Computed values

Crystal & Space group & Case & Functional & Remark & Specific surface energy [J m⁻²] \\
\hline
(110) AuAg8 surface & I4/mmm & 18.2 Å thin film & PET-OMat-S (machine-learned potential) & - & 0.81 \\
Cs2Rb2OAt2 & I4/mmm & (100) surface, 5.7 Å film & HSE06 & - & 0.12 \\
(100) Ti5Si surface & Cmmm & 9.8 Å thin film & r2SCAN & - & 1.83 \\
(001) MgCo4Ge6 surface & I-42m & 4.3 Å thin film & SevenNet-l3i5 (machine-learned potential) & - & 1.00 \\
(010) Ti2Nb3N5 surface & C2/m & 6.5 Å thin film & r2SCAN & doubtful: the cell's symmetry or starting geometry may have kept it from a lower structure & 1.51 \\
(100) Sr2Pd2Ga surface & Immm & 6.5 Å thin film & LDA & - & 1.02 \\
(100) Ca2IrPdZn surface & Imm2 & 4.2 Å thin film & r2SCAN & - & 1.10 \\
(100) Ni6GeTe2 surface & I4mm & 3.7 Å thin film & PBEsol & - & 1.36 \\
HgSb2 & I41/amd & (110) surface, 6.2 Å film & HSE12s & doubtful: it includes the strain energy of another functional's geometry & 0.51 \\
(010) BaCo2Ga5 surface & Immm & 6.9 Å thin film & PBEsol & - & 1.18 \\
Zr2TiSi2 & P4/mbm & (100) surface, 10.2 Å film & HSE06 & doubtful: it includes the strain energy of another functional's geometry & 2.51 \\
(100) Cd2HgS2Se surface & Cmc2_1 & 6.3 Å thin film & vdW-DF3-opt2 & doubtful: it includes the strain energy of another functional's geometry & 0.47 \\
(100) In3GaAlSb5 surface & Imm2 & 6.8 Å thin film & r2SCAN & - & 0.53 \\
(100) Tb2B2C3 surface & Cmmm & 6.6 Å thin film & PET-OMat-S (machine-learned potential) & - & 1.22 \\
(110) MnFeNiGa surface & F-43m & 4.0 Å thin film & PBEsol & - & 2.24 \\
(101) AuAgIn4 surface & P4/mmm & 11.3 Å thin film & r2SCAN+SOC & - & 0.66 \\
(100) ZrHgS2 surface & C2/c & 6.2 Å thin film & HISS & doubtful: it includes the strain energy of another functional's geometry & 0.43 \\
(10-10) SrRh2 surface & P6_3/mmc & 9.3 Å thin film & r2SCAN+SOC & doubtful: it includes the strain energy of another functional's geometry & 1.12 \\
(11-20) RbPtO6I surface & P312 & 7.8 Å thin film & r2SCAN & - & 1.05 \\
(11-20) Pb2SnSTe2 surface & P-3m1 & 6.6 Å thin film & SevenNet-l3i5 (machine-learned potential) & - & 0.39 \\
(110) HfTiMoNi surface & F-43m & 6.6 Å thin film & MACE-MPA-0 (machine-learned potential) & - & 1.94 \\
TiNb4Ge3 & I4/mcm & (101) surface, 11.2 Å film & PBEsol & - & 2.09 \\
NbGa & I41/amd & (101) surface, 10.7 Å film & SOGGA & doubtful: it includes the strain energy of another functional's geometry & 2.65 \\
(010) Sr2ScZrO6 surface & P2_1/c & 11.6 Å thin film & GAM & doubtful: it includes the strain energy of another functional's geometry & 0.90 \\